First-principles data

formula  symmetry  system  theory  remark  result
monoclinic Ni$_6$RhZr$_2$  C2/m  (001) facet, slab thickness = 12.0 Å  SevenNet-l3i5 (machine-learned potential)  -  surface energy σ 1.62 J m⁻²
Mg3Sc2Co2  P2/m  -  DFT-HSE06  -  N(E) within ~0.4 eV of E$_F$ 0.358 states/eV per atom
HfTi3C2As2  P3m1  -  DFT-r2SCAN  -  average volume per atom 13.9 Å^3/atom
TeAsCl  -  S$_\text{Cl}$ in a sheet, substitution level 1/12  DFT (LDA)  doubtful: it includes the strain energy of another functional's geometry  substitution energy E$_{sub}$ 1.73 eV
trigonal BiSeBr  P3m1  2D form, 1 monolayer  r2SCAN+D3(BJ)  doubtful  CBM depth below vacuum 4.48 eV
orthorhombic Ni$_5$Ge  Cmmm  (010) facet, slab thickness = 5.2 Å  DFT-PBEsol  -  average distance from each atom to its closest neighbor 2.418 angstrom; film thickness t from the outermost nuclear positions 3.336 angstrom; minimum distance between any two atoms 2.416 angstrom
C15 Cr$_2$Nb  Fd$\bar{3}$m  Sn$_\text{Nb}$, substitution level 1/8  BEEF-vdW  -  substitution energy E$_{sub}$ 0.25 eV
hexagonal VNb$_4$N$_5$  P$\bar{6}$m2  Vac$_\text{V}$ (q = 0), 40-atom simulation cell  DFT-HSE06  -  N(E) within ~0.4 eV of E$_F$ 0.169 states/eV per atom; spin polarization around the Fermi energy 7.83 %; total spin moment per cell 2.032 μ_B; largest local spin magnetic moment μ$_{spin}$ 0.751 μ_B
triclinic SrGe$_2$O$_5$  P$\bar{1}$  V$_\text{Sr}$ (q = 0), 48-atom simulation cell  DFT-PBEsol  -  theoretical width of the largest electronic gap close to E$_F$ 2.462 eV; theoretical energy separation between the highest filled and lowest empty states 0.000 eV
4H-Ge  P6$_3$/mmc  (10$\bar{1}$1) facet, 10.9-Å-thick slab passivated with hydrogen  DFT-HSE06  -  theoretical E$_g$ 1.42 eV
trigonal ZnPd$_6$La$_2$  P$\bar{3}$m1  (10$\bar{1}$1) facet, slab thickness = 7.6 Å  DFT-r2SCAN  -  work function Φ 2.82 eV
hexagonal NbWS$_4$  P$\bar{6}$m2  Re$_\text{Nb}$, substitution level 1/4  DFT-r2SCAN  -  N(E) within ~0.4 eV of E$_F$ 0.147 states/eV per atom
SrZrPdTe3  P21/m  (010) surface, 6.2 Å film  DFT (LDA)  -  work function Φ 4.46 eV
rhombohedral HgB$_2$SnO$_6$  R$\bar{3}$  -  DFT-HSE06  -  theoretical E$_g$ 3.50 eV
tetragonal Nb$_4$Ta$_3$  I4/mmm  (110) facet, slab thickness = 7.0 Å  DFT-r2SCAN  -  surface energy σ 2.36 J m⁻²
Y2C  P-3m1  -  DFT-r2SCAN  -  lattice constant a 3.598 angstrom; c-axis length 6.246 angstrom; volumetric mass density 4.502 g/cm³; average distance from each atom to its closest neighbor 2.478 angstrom; minimum distance between any two atoms 2.478 angstrom